cubic Au(111)/rhombohedral InSe(0001) stack; r2SCAN+rVV10 with HSE06 band edges (remark: this method failed a lab check: a barrier's change between two metals on one substrate); electron Schottky barrier: -0.0262 eV; hole Schottky barrier: 1.15 eV
TiN(001) on LiTaO3(10−10) (lithium niobate structure); r2SCAN+rVV10 with HSE06 band edges; electron Schottky barrier: 0.706 eV
cubic AuZn(110)/monoclinic Al$_2$O$_3$(100) stack; r2SCAN+rVV10 with HSE06 band edges (remark: this method failed a lab check: a barrier's change between two metals on one substrate); electron Schottky barrier: 2.98 eV; hole Schottky barrier: 3.66 eV
cubic Cu(100)/orthorhombic ZrO$_2$(110) stack, coincidence cell 3; r2SCAN+rVV10 with HSE06 band edges (remark: this method failed a lab check: a barrier's change between two metals on one substrate); electron Schottky barrier: 1.89 eV; hole Schottky barrier: 3.61 eV; vs expt.: Cu on ZrO2: Schottky barrier for electrons = 3.25 eV (ALD film on (100) Si, internal photoemission)
tetragonal MnAl(001)/monoclinic Al$_2$O$_3$(100) stack; r2SCAN+rVV10 with HSE06 band edges (remark: this method failed a lab check: a barrier's change between two metals on one substrate); electron Schottky barrier: 1.45 eV; hole Schottky barrier: 5.19 eV
cubic TiC(100)/tetragonal ZrSiO$_4$(110) stack; r2SCAN+rVV10 with HSE06 band edges (remark: this method failed a lab check: a barrier's change between two metals on one substrate); electron Schottky barrier: 2.08 eV; hole Schottky barrier: 4.41 eV
NiGe/InGaP$_2$(110) Schottky contact; r2SCAN with HSE06 band edges (remark: this method failed a lab check: a barrier's change between two contacts on one III–V crystal; this method failed a lab check: a barrier's change between two nitrides or other such compounds on Si or Ge); electron Schottky barrier: 0.740 eV; hole Schottky barrier: 0.994 eV
4H-SiC channel with an amorphous Al$_{0.6}$Hf$_{0.4}$O$_{1.46}$N$_{0.16}$ dielectric; r2SCAN with hybrid band edges (remark: a learned potential made the glass; this method failed a lab check: barrier for electrons); conduction band offset E$_c$(Al$_{0.6}$Hf$_{0.4}$O$_{1.46}$N$_{0.16}$) − E$_c$(4H-SiC): 0.923 eV
cubic NiSi$_2$(110)/cubic CdTe(110) stack; r2SCAN+rVV10 with HSE06 band edges (remark: this method failed a lab check: a barrier's change between two metals on one substrate); electron Schottky barrier: 0.252 eV; hole Schottky barrier: 1.04 eV
monoclinic Cu$_6$Sn$_5$(001)/monoclinic Y$_2$SiO$_5$(20$\bar{1}$) stack; r2SCAN+rVV10 with HSE06 band edges (remark: this method failed a lab check: a barrier's change between two metals on one substrate); electron Schottky barrier: 2.75 eV; hole Schottky barrier: 3.81 eV
cubic ScPt$_3$(100)/tetragonal Ca$_4$P$_2$O(001) stack; r2SCAN+rVV10 with HSE06 band edges (remark: this method failed a lab check: a barrier's change between two metals on one substrate); electron Schottky barrier: 0.475 eV; hole Schottky barrier: 1.56 eV
Pt$_3$Si/SiGe(100) Schottky contact; r2SCAN with HSE06 band edges; electron Schottky barrier: 0.718 eV; hole Schottky barrier: 0.317 eV